We ran DFT (r2SCAN) on Ta2Mo2CN3 in P3m1, no. 156 and found that its density of states within about 0.2 eV of the Fermi energy is 0.308 states/eV per atom.